crystal & symmetry & case & theory & remark & result \\
\hline
Mo3SnS4Se4 & P3m1, no. 156 & P(S) defect (site 2 of 4), 1 in 12 & r2SCAN+rVV10 & - & substitution energy 1.51 eV \\
CsRbIn2O2 & Cm, no. 8 & (010) surface plane, 5.3 Å film & HSE06 & doubtful: the cells may differ in a second way, such as a distortion that only some of them made, so their differences needn't come from the stated change & surface energy 0.23 J/m2 \\
B2 YZn & Pm-3m & Al substituting for Zn, 1 in 16 & r2SCAN & - & lattice constant a 3.569 Å; mean distance from the doped site to its 8 nearest neighbours 3.121 Å; change in volume per atom 0.215 % \\
Sc2MnPt9 & P4/mmm, no. 123 & H(i)[0] defect, 24-atom cell, from the pure elements & LDA & doubtful: it includes the strain energy of another functional's geometry & formation energy -0.09 eV \\
Ta4CN & C2/m, no. 12 & - & HISS & - & computed band gap 0.00 eV \\
Au5Sn & R32, no. 155 & Rh(Sn) defect, 1 in 4 & rev-vdW-DF2 & doubtful: it includes the strain energy of another functional's geometry & substitution energy 0.95 eV \\
MgMnSTe & Pmc21, no. 26 & - & HSE12s & - & magnetic moment 1.25 μB/atom \\
ZrSi2O6 & C2/c, no. 15 & (001) surface plane, 10.2 Å film & MACE-MPA-0 (machine-learned potential) & - & surface energy 1.42 J/m2 \\
Pd12CuSb3 & P4/mmm, no. 123 & - & r2SCAN & - & density of states within about 0.4 eV of the Fermi level 0.496 states/eV per atom \\
HfTa2Nb2 & - & (0001) thin film, about 10 Å thick (on the ordered crystal's own axes), with V for the outermost Ta & r2SCAN & - & density of states within about 0.2 eV of the Fermi level 1.041 states/eV per atom; spin polarisation near the Fermi level -19.26 %; largest spin moment on one atom 2.341 μB \\
LaRuCoB2 & I-4m2 & - & PBEsol & - & bulk modulus 133 GPa \\
delafossite ScCuO2 & R-3m, no. 166 & Ta(Cu) defect, 1 in 7 & r2SCAN+rVV10 & - & net spin moment of the cell 2 μB; largest spin moment on one atom 0.542 μB \\
NbMoSi & Pnma, no. 62 & (001) surface plane, 16.1 Å film & PBEsol & - & density of states within about 0.2 eV of the Fermi level 0.801 states/eV per atom \\
Cd2SnS2Se & P3m1, no. 156 & - & WC & doubtful: it includes the strain energy of another functional's geometry & formation energy -0.49 eV/atom \\
TiAu3Zn2 & P4/mmm, no. 123 & - & SCAN+rVV10 & - & computed band gap 0.00 eV \\
TiMnAl2 & P4/mmm, no. 123 & - & PBEsol & - & volume 14.2 Å³/atom \\